compound & symmetry & system & method & d(H–S) at the defect [Å] \\
\hline
2H-WS2 & P63/mmc & vacancy of W next to interstitial H, 2H polytype, at the measured lattice, charge 0, Cs symmetry & RPBE & 1.361 \\